| Crystal | System | Theory | Remark | Cu rise (t = 121.97 fs) [angstrom] | Cu rise (t = 154.66 fs) [angstrom] |
|---|---|---|---|---|---|
| pristine Cu(111) after an uptake of 1.5 F atoms nm⁻² | recoil ejection of Cu from the surface, kick along the outward normal to the Cu atom, which has 9 Cu-Cu and 1 Cu-F bonds to the surface and lies 1.40 Å below the highest atom, 0.66 nm² cell at 0 K, one trajectory after a recoil of 5.706 eV | r2SCAN molecular dynamics | may be off, as the trajectory didn't conserve energy well | 3.52 | 4.04 |